formula & space group & system & measured & theory & remark & formation energy [eV per atom] \\
\hline
MgHf2Ir3 & P4/mmm & - & - & MS0 & doubtful: it includes the strain energy of another functional's geometry & -0.80 \\
RbGeF$_{2}$Cl & P2$_{1}$/m & - & - & vdW-DF-C09 & doubtful: it includes the strain energy of another functional's geometry & -2.26 \\
PdNi$_{2}$AuIn$_{6}$ & Pm & - & - & LDA & doubtful: it includes the strain energy of another functional's geometry & -0.26 \\
KAt & Fm-3m & - & - & PET-MAD-S 1.6 (machine-learned potential) & - & -1.58 \\
AlNbC2 & R-3m & - & - & PBEsol & - & -0.09 \\
Sr2Y2Cu2SeSTe4 & Amm2 & - & - & r²SCAN & - & -1.57 \\
MgLa$_{2}$Co$_{2}$ & Immm & - & - & r²SCAN & - & 0.10 \\
Mn$_{4}$Al$_{3}$Zn & I4/mmm & - & - & r²SCAN & - & -0.25 \\
Rb$_{3}$ScF$_{6}$ & Fm-3m & - & - & WC & doubtful: it includes the strain energy of another functional's geometry & -3.26 \\
Ba$_{2}$SrCl$_{6}$ & Immm & - & - & PBEsol & - & -2.63 \\
CaScHf$_{2}$N$_{4}$ & Imma & - & - & PET-MAD-S 1.6 (machine-learned potential) & - & -1.95 \\
VPdAu & I4mm & - & - & HSE06 & doubtful: it includes the strain energy of another functional's geometry & -0.12 \\
Ta$_{3}$WRu$_{2}$ & Imma & - & - & r2SCAN+D3(BJ)-ATM & - & -0.35 \\
Ge3SSe5 & P31m & - & - & vdW-DF3-opt1 & - & -0.18 \\
YSc4AlN6 & C2/m & - & - & r2SCAN+D3(BJ) & - & -1.97 \\
RbBiF$_{6}$ & R-3 & - & - & PBEsol & - & -2.22 \\
MgSc$_{3}$Fe$_{2}$ & P4/mmm & - & - & LDA & doubtful: it includes the strain energy of another functional's geometry & -0.17 \\
TaNb$_{2}$Mo$_{3}$ & P4/mmm & - & - & HSE06 & doubtful: it includes the strain energy of another functional's geometry & -0.16 \\
Ti$_{8}$Si$_{2}$C$_{3}$N$_{3}$ & P-3m1 & - & - & HSE06 & - & -1.28 \\
Ca$_{2}$Mg$_{10}$AlIn$_{2}$Ga & C2 & - & - & PBEsol & - & -0.14 \\
Sr2Ag6Sn & P-3m1 & - & - & r2SCAN+D3(BJ)-ATM & doubtful: it includes the strain energy of another functional's geometry & -0.24 \\
Pd2Si & P-62m & - & formation enthalpy = -240 kJ/mol, or -0.828 eV/atom (298 K) & LDA & - & -0.76 \\
Al$_{2}$BP$_{2}$As & I-4m2 & - & - & rSCAN & doubtful: it includes the strain energy of another functional's geometry & -0.36 \\
CoTeI & Pmmn & 2D sheet, 1 layer & - & GAM & doubtful: it includes the strain energy of another functional's geometry & 0.10 \\